* InGaZnO4 (amorphous, quench rate = 270 K/ps), O atom (bonded to 1 In and 2 Ga; 2.68 Å from the defect) at an O vacancy holding one H (charge -1; as H on metal; the missing O was bonded to 2 In and 1 Zn; nearest metals In at 1.9 Å, In at 2.0 Å, In at 2.6 Å, Ga at 3.2 Å and Ga at 3.3 Å): r²SCAN (remark: not checked against measurements; a learned potential made the glass; metals trap two of the electrons, and in HSE06 such forms are almost never as stable as charge +1; includes a lasting rearrangement of the glass; without the cell's charged background, about 0.2 eV higher per unit of positive charge; with the core hole its sign may differ) initial-state ΔBE(O 1s) vs. the O mean in the defect-free film 0.18 eV, O 1s binding energy shift without final-state effects, relative to the same atom in the absence of the defect 0.20 eV